magnesium monoxide (space group Fm-3m, cubic), vanadium at the magnesium position, charge 0, spin 3/2, about Oh symmetry, nucleus: V with 6 O at 2.14 Å, part of the defect and with the most spin
functional: PBEsol on HSE06 geometries
remark: not checked against measurements
quadrupole coupling eQVzz/h of ⁵¹V: 0.00 MHz

corundum (aluminum(III) oxide), vanadium at the aluminum position, charge -1, spin 3/2, about C3 symmetry, nucleus: V with 6 O at 2.03 to 2.08 Å, part of the defect and with the most spin
functional: PBEsol on HSE06 geometries
remark: not checked against measurements
quadrupole coupling eQVzz/h of ⁵¹V: -0.48 MHz

4H-carborundum, vanadium at the silicon position complexed with beryllium at the silicon position, 4H polytype, charge 0, spin 1/2, on the hexagonal site of Si and the quasi-cubic site of Si, about C1 symmetry, nucleus: V with 4 C at 1.85 to 1.97 Å, part of the defect, 4.45 Å from the atom with the most spin
functional: DD-PBE0 on HSE06 geometries
remark: not checked against measurements
quadrupole coupling eQVzz/h of ⁵¹V: -3.70 MHz